First-principles data

The bound vacancy–hydrogen pair in Pt (platinum) (No. 225) (H neighboring 3 Pt, incl. vacancy formation, μ_H from H2(g)) was studied in RPBE on rescaled r2SCAN geometries (remark: not checked against measurements; run without spin, though r2SCAN would give the crystal moments), where its heat of solution without zero-point correction equals 0.67 eV and its solution energy with zero-point vibrational energy (ZPVE) evaluated at the r2SCAN level equals 0.71 eV. Within r2SCAN+rVV10//rev-vdW-DF2, the reaction CH3CH* + O* → CH3C* + OH* on Rh(111) (remark: not checked against measurements; the slab's lower magnetic state isn't used) is found to have a reaction energy relative to isolated adsorbed species, without coadsorbate interactions of -0.56 eV. Within LAK on r2SCAN geometries, a Ga atom (neighbours O at 1.87, 1.90, 1.90, 1.94 and 1.98 Å; nearest metal Ga at 2.69 Å; 4.98 Å from the defect) at an O vacancy holding one H (charge 0; as H on metal; the missing O was bonded to 1 In, 1 Ga and 1 Zn; nearest metals Ga at 1.9 Å, Zn at 2.3 Å, In at 2.3 Å, Zn at 2.7 Å and In at 3.2 Å) in amorphous InGaZnO4 of low density (5.24 g/cm³) (remark: not checked against measurements; a learned potential made the glass; it may ionize in a larger cell; the isotropic part lacks core polarization; this form is never the stable one in HSE06) is found to have a ⁶⁹Ga Fermi-contact hyperfine constant of 70.3 MHz, a ⁶⁹Ga principal hyperfine coupling (smallest in magnitude) of 67.2 MHz, a principal ⁶⁹Ga hyperfine coupling constant of intermediate magnitude of 67.5 MHz and a ⁶⁹Ga HFC tensor principal value of greatest magnitude of 76.2 MHz. the Cu monomer on W(110) with a quarter of the first-layer atoms replaced by Ag was studied in RPBE (remark: not checked against measurements; the added element's arrangement is assumed), where its minimum activation energy for surface diffusion by hopping equals 0.620 eV and its surface exchange barrier equals 0.406 eV. Within HSE06, the (F_i–Al_Si) defect complex in α-quartz silicon(IV) oxide (charge +1, spin 1/2, about C1 symmetry, nucleus: O with 1 Si at 1.66 Å and 1 Al at 1.74 Å, with the most spin) (remark: a lower, rearranged state exists; HSE06, which gave the structure, may spread the hole too far) is found to have a smallest-magnitude principal value of the ¹⁷O hyperfine tensor of 50.0 MHz, a ¹⁷O principal hyperfine coupling constant (middle by magnitude) of 50.8 MHz, an oxygen-17 hyperfine interaction tensor eigenvalue farthest from zero of -205 MHz and a core-polarization contribution to the ¹⁷O isotropic hyperfine coupling constant of 71.5 MHz. the Σ55 (756)[11-2] symmetric tilt grain boundary in bcc Ta was studied in r²SCAN (remark: not checked against measurements), where its W_sep referenced to bulk-cut surfaces after relaxation equals 4.42 J m-2 and its work of separation of the perfect crystal along the grain boundary planes equals 5.89 J m-2. Within LAK on r2SCAN geometries, an O atom (bonded to 3 In and 1 Ga; 2.60 Å from the defect) at an O vacancy holding one H (charge -1; as H on metal; the missing O was bonded to 3 In and 1 Ga; nearest metals Ga at 1.4 Å, In at 2.0 Å, In at 2.5 Å, In at 3.6 Å and Ga at 3.9 Å) in amorphous In-Ga-Zn oxide (In:Ga:Zn = 3:1:1) (remark: such values missed their lab check; a learned potential made the glass; metals trap two of the electrons, and in HSE06 such forms are almost never as stable as charge +1) is found to have a C_Q(¹⁷O) of -2.56 MHz. Within HSE06 on r2SCAN+rVV10 geometries, tetragonal (P42/nmc) HfO2 with Gd on 12.5% of the cation sites and compensating vacancies on 3.12% of the O sites (stress-free, one quasi-random Hf28Gd4O62 cell) (remark: not checked against measurements; the tetragonal cell is distorted, and is tetragonal only on average; 4f levels left out) is found to have a calculated E_g (counting any defect levels) of 5.96 eV. Within r2SCAN with half a core hole, an O atom (neighbours Ga at 1.87 Å (which has 4 O), Ga at 1.97 Å (5 O), Zn at 2.00 Å (4 O), In at 2.63 Å (6 O)) in amorphous In-Ga-Zn oxide (In:Ga:Zn = 3:1:2) (defect-free, quenched sample 4, 1 eV broadening, energy scale calibrated to ZnO's measured peak) (remark: such values missed their lab check; a learned potential made the glass) is found to have an oxygen K-edge XAS onset (0.25 Mb cross-section threshold) of 532.55 eV, an O K-edge XAS centroid (528–548 eV) of 539.16 eV, a location of the 1st of 2 maxima in the O K-edge absorption cross-section of 535.2 eV and a position of the 2nd of 2 oxygen K-edge absorption peaks of 538.3 eV. Within r2SCAN+rVV10, a t-HfO2 (110) slab in vacuum (P42/nmc, 6 cation layers) (top and bottom surfaces each with 1 additional O bonded as peroxide per 26 Å² in-plane cell, indices in the 3.6 × 3.6 × 5.2 Å basis) (remark: not checked against measurements; it may have no barrier to the lower form; only metastable) is found to have a cation layer 1–2 spacing change vs. bulk (layer 1 at surface, avg. of both sides) of 1.6 %, a cation layer 2–3 spacing change vs. bulk (layer 1 at surface, avg. of both sides) of 1.4 % and a cation layer 3–4 spacing change vs. bulk (layer 1 at surface, avg. of both sides) of 0.1 %. an isolated pair of neutral Ti and Xe atoms (lowest electronic state found, relative to the separate atoms) was studied in scalar-relativistic PBE0 (remark: not checked against measurements), where its pair potential V(r) at r = 2 Å equals 5.017 eV, its pair potential V(r) at r = 2.2 Å equals 2.352 eV, its pair potential V(r) at r = 2.4 Å equals 1.073 eV, its pair potential V(r) at r = 2.6 Å equals 0.486 eV, its pair potential V(r) at r = 2.8 Å equals 0.232 eV and its pair potential V(r) at r = 3 Å equals 0.129 eV. Within transition-state theory on ωB97M-V//r2SCAN+rVV10, the reaction Ge2H6(g) + H* → GeH3* + GeH4(g) (exchange with a surface group; the molecule's Ge atom gives one of its own H atoms to the leaving group, and takes the surface's) at a surface Si atom on H-passivated Si(001)-(2×1) with −1.5% biaxial in-plane strain (2.29 nm² slab cell) (remark: not checked against measurements) is found to have a log10 of the rate coefficient in s⁻¹ for crossing the barrier out of the adsorbed state at 800 °C of 4.7 and a log10 of the rate coefficient in s⁻¹ for crossing the barrier out of the adsorbed state at 1000 °C of 6.1.